At the DFT-r2SCAN level, Li5NCl2(11-20) in R-3m, no. 166 (t_film = 7.2 Å) shows a mean distance to the nearest neighbour of 2.091 Å, a distance between the film's outermost nuclei of 5.673 Å and a shortest distance between two atoms of 1.869 Å. According to DFT-PBE, monoclinic tantalum ditelluride(010) in C2/m, no. 12 (t_film = 3.6 Å) (remark: doubtful) has a density of states within about 0.4 eV of the Fermi level of 0.669 states/eV per atom.